DFT results

hafnia (Pca2_1), H interstitial defect paired with a Ti atom occupying a Hf lattice site (H_{i}–Ti_{Hf}), charge +2, spin 1/2, about C1 symmetry, nucleus: O with 3 Hf at 2.06 to 2.17 Å, 2.77 Å from the atom with the most spin by PBEsol on HSE06 geometries (remark: the electron may be partly the host's own) -> isotropic ¹⁷O hyperfine coupling a -3.25 MHz, axial ¹⁷O hyperfine coupling b (A∥ = a + 2b) -7.02 MHz, quadrupole coupling eQVzz/h of ¹⁷O 0.80 MHz, net spin on the atom (in its Voronoi cell) 0.044 electrons
α-aluminum oxide (R-3c), Rh atom occupying an Al lattice site (RhAl), charge -2, spin 1, about C3 symmetry, nucleus: O with 4 Al at 1.80 to 2.08 Å, 4.25 Å from the atom with the most spin, mean of 3 alike by PBEsol on HSE06 geometries -> isotropic ¹⁷O hyperfine coupling a -2.63 MHz, axial ¹⁷O hyperfine coupling b (A∥ = a + 2b) -0.34 MHz, net spin on the atom (in its Voronoi cell) 0.004 electrons